the reaction Ru(EtCp)(dmpd)* → Ru(EtCp)* + dmpd* on Ru(0001) precovered with 1.3 dmpd per nm², 1.59 nm² cell, dmpd: 2,4-dimethylpentadienyl / r2SCAN+rVV10//rev-vdW-DF2 (remark: the same calculation in rev-vdW-DF2 missed its lab check on clean surfaces' barriers; only an estimate, as no saddle converged; it binds differently on the clean surface; the clean surface's value is doubtful) / change in apparent activation energy relative to the clean surface, both measured from the gas phase 0.69 eV
reaction MoO* → Mo* + O* on Mo(110) precovered with 10.7 O per nm², 1.12 nm² cell / rev-vdW-DF2 (remark: this method missed its lab check on clean surfaces' barriers; the layer has a lower arrangement that the search missed; the saddle has no imaginary mode on a rigid slab; the layer rearranges into a higher form than its reference, and a lower one may exist) / change in apparent activation energy relative to the clean surface, both measured from the gas phase 1.69 eV